DFT results

HSE06 predicts that a sheet of Na2ReI4Br2 has a maximum spin magnetic moment on a single atom of 2.667 Bohr magnetons. r²SCAN+D3(BJ) predicts that Bi substituting for Si (site 2 of 2) in alpha-Si3N4 [P31c] (1 in 12) has a maximum spin magnetic moment on a single atom of 0.187 Bohr magnetons. r²SCAN+rVV10 predicts that CaFe₂Si₄O₁₂ [C2, #5] (remark: not the ground state) has a maximum spin magnetic moment on a single atom of 3.985 Bohr magnetons. WC predicts that a (100)-oriented CaCoNiAs₂ surface [I4̄m2, #119] (film 8.0 angstroms in thickness) (remark: doubtful) has a maximum spin magnetic moment on a single atom of 0.025 Bohr magnetons. PBEsol predicts that a (001)-oriented vanadium(IV) oxide surface [Pnma, #62] (film 12.6 angstroms in thickness) has a maximum spin magnetic moment on a single atom of 1.124 Bohr magnetons. LDA+U gives a neutral Zrᵢ center in Ba₂ZrTiO₆ [Fm3̄m, #225] (cell size N_atoms = 30) a maximum spin magnetic moment on a single atom of 0.003 Bohr magnetons. mBJ gives a Ga_C center in LiC [Immm, #71] (1-in-16 doping, with -1.5% equibiaxial strain parallel to (100)) a maximum spin magnetic moment on a single atom of 0.156 Bohr magnetons. SCAN gives N substituting for O (next to 2 Mg and 4 Zn) in Mg2ZnO3 [I4/mmm] (under +0.75% of biaxial strain in the (001) plane, 6.67% N) a maximum spin magnetic moment on a single atom of 0.321 Bohr magnetons. r2SCAN gives a (112̄0)-oriented film of HfSiC₂ (≈10-Å-thick layer with the outermost Hf substituted by V, indices in the ordered crystal's lattice basis) a maximum spin magnetic moment on a single atom of 0.649 Bohr magnetons. PBE+D3(BJ) gives a two-dimensional (2D) nanosheet of AlVSe₂S₂ [Pm, #6] (1-layer-thick film) a maximum spin magnetic moment on a single atom of 0.466 Bohr magnetons. PBEsol predicts that Mg₃MnO₄ [C2/m, #12] has a maximum spin magnetic moment on a single atom of 4.032 Bohr magnetons. PBEsol gives the (001) surface of CrB [Cmcm] (4.3 Å film) (remark: doubtful: differences from other cells or methods may come from unequal k-meshes, smearings or other settings) a maximum spin magnetic moment on a single atom of 0.885 Bohr magnetons.